Computed values

We ran optB88-vdW//rev-vdW-DF2 on the reaction Ti(C6H6)* → Ti* + C6H6* on Si-terminated TiSi(210) (axes b < c < a) (remark: this method puts whole depositions too far uphill) and found that its ΔrE for separately adsorbed species is 1.61 eV. When the reaction O-H* + MoO2Cl2 → O-MoO2Cl* + HCl at a full inhibitor layer of trimethoxy(propyl)silane (bound by Si(nPr)(OMe)3 + H* → SiC5H13O2* + CH4O; 2.5 per nm²), less one molecule per cell, on a-HfO2 (6.7 OH/nm²) (supercell area of 1.19 nm²) is calculated with HSE06-D3(BJ)//r2SCAN+rVV10 (remark: not checked against measurements; one patch of a glass that a learned potential made; the separated products may be too high), the energy of the separated products relative to the separated reactants is -0.82 eV. When HCO* → CO* + H* on Al/Co-terminated CoAl(110) is calculated with rev-vdW-DF2 (remark: not checked against measurements), the ΔrE for separately adsorbed species is -1.13 eV. We ran r2SCAN+rVV10//rev-vdW-DF2 on the reaction Mo(NH2)Cl2* → Mo(HCl)(NH)Cl* on Mo/N-terminated β-Mo2N(001) (remark: this method puts whole depositions too far uphill) and found that its ΔrE for separately adsorbed species is 1.90 eV. When the reaction H* + H* → H2(g) (recombinative desorption) at neighbouring atoms of two dimers in one row (Ge-H and Ge-H) on otherwise clean germanium(001)-2×1 with one tin atom bonded to the first atom as its dimer partner (surface supercell of 2.56 nm²) is calculated with rev-vdW-DF2//r2SCAN+rVV10 (remark: not checked against measurements), the overall reaction energy, products separated is 0.66 eV, the reaction energy to the adsorbed products, before desorption is 0.60 eV and the desorption energy of the gas-phase product is 0.06 eV. We ran RPBE//r2SCAN+rVV10 on the reaction PH2* → PH* + H* (decomposition of an adsorbed fragment; the group's H moves to a surface Si atom that is two bonds from its site, and its P atom bonds to a surface Si atom that is two bonds from its site) at the two atoms of one dimer (Si-PH2 and Si-H) on otherwise clean Si(001)-2×1, strained by +3.0% in its plane (2.51 nm² cell) (remark: not checked against measurements; a bare dimer is flat rather than buckled in some state; a structure isn't fully relaxed; its electronic state is in doubt; on this stretched face a flat dimer may be lower) and found that its reaction energy (ΔE_rxn) is -0.06 eV. When Ir(C2H4)2* dissociation into Ir(C2H4)* and C2H4* on Ir(211) is calculated with r2SCAN+rVV10//rev-vdW-DF2 (remark: this method puts whole depositions too far uphill), the ΔrE for separately adsorbed species is -0.77 eV. We ran optB88-vdW//rev-vdW-DF2 on dissociation of adsorbed NHNH into 2 adsorbed NH on W(110) (remark: not checked against measurements) and found that its ΔrE for separately adsorbed species is -2.58 eV.